the gas-phase reaction SnMe4 + H2O → SnMe3(OH) + CH4 / ωB97M(2)//PBE0-D3(BJ) (remark: not checked against measurements; the barrier from the reactants' complex may be much higher) / activation enthalpy at 298 K (one step, from separated reactants): 145.2 kJ/mol
the gas-phase reaction TiF4 + NH3 → TiF3(NH2) + HF / r²SCAN-D4//PBE0-D3(BJ) (remark: not checked against measurements; the saddle lies below the separated products; the barrier from the reactants' complex may be much higher) / activation enthalpy at 298 K (one step, from separated reactants): 71.0 kJ/mol
gas-phase reaction Si(CH3)3(OCH3) + Si(OH)(OSiH3)3 → Si(CH3)3(OSi(OSiH3)3) + CH3OH, second reactant: a molecular model of a lone silanol; surface modeled: silica / PBE0-D3(BJ)//ωB97X-D3(BJ) (remark: not checked against measurements) / activation enthalpy at 298 K (from separated reactants, singlet path): 84.9 kJ/mol
TiF₄ + SiCl₂ → Ti(SiCl₂F)F₃ (insertion, gas phase) / ωB97M-V//ωB97X-D3(BJ) (remark: this method missed its lab check on activation energies; a lower saddle may exist) / activation enthalpy at 298 K (from separated reactants, singlet path): 5.0 kJ/mol
gas-phase reaction SiMeCl3 + HF → SiMeFCl2 + HCl / r²SCAN-D4//PBE0-D3(BJ) (remark: not checked against measurements; the barrier from the reactants' complex may be much higher) / activation enthalpy at 298 K (one step, from separated reactants): 102.2 kJ/mol
RhCl(PF₃)₂ + Zn(C₂H₅)₂ → Rh(C₂H₅)(PF₃)₂ + Zn(C₂H₅)Cl (gas-phase ligand exchange) / ωB97M-V//ωB97X-D3(BJ) (remark: not checked against measurements) / activation enthalpy at 298 K (from separated reactants, singlet path): -73.3 kJ/mol
gas-phase oxidative addition Rh(C2H4)2(acac) + HCl → RhH(C2H4)2(acac)Cl, acac: acetylacetonate / PW6B95-D3(BJ)//ωB97X-D3(BJ) (remark: the same calculation in ωB97M-V missed its lab check on activation energies) / activation enthalpy at 298 K (from separated reactants, singlet path): 64.0 kJ/mol
the gas-phase reaction Sb(OiPr)3 + H2O → Sb(OH)(OiPr)2 + iPrOH / ωB97M(2)//PBE0-D3(BJ) (remark: not checked against measurements; the barrier from the reactants' complex may be much higher) / activation enthalpy at 298 K (one step, from separated reactants): 36.0 kJ/mol
the gas-phase reaction HfCpCl3 + SiH(OSiH3)3 → Hf(Si(OSiH3)3)Cl3 + CpH, second reactant: a molecular model of a hydride; surface modeled: silica / ωB97M-V//ωB97X-D3(BJ) (remark: not checked against measurements; the saddle lies below the separated products; another of the model's groups binds in the highest saddle, which may lie too low) / activation enthalpy at 298 K (from separated reactants, singlet path): 227.7 kJ/mol
the gas-phase protolysis SiH2I2 + HCOOH → SiHI2OCHO + H2 / CCSD(T)//ωB97X-D3(BJ) (remark: the same calculation in ωB97M-V missed its lab check on activation energies; its basis overbinds saddles with such heavy atoms, so the barrier is probably too low) / activation enthalpy at 298 K (from separated reactants, singlet path): 93.2 kJ/mol
the gas-phase oxidative addition Ru(CH3)Cp(CO) + NH3 → RuH(CH3)(NH2)Cp(CO) / r²SCAN-D4//ωB97X-D3(BJ) (remark: the same calculation in ωB97M-V missed its lab check on activation energies) / activation enthalpy at 298 K (from separated reactants, singlet path): 17.9 kJ/mol
gas-phase reaction Hf(NHMe)(NMe2)3 → HfH(NMe2)3 + HN=CH2 / CCSD(T)//PBE0-D3(BJ) (remark: not checked against measurements; the saddle lies below the separated products) / activation enthalpy at 298 K (one step): 176.3 kJ/mol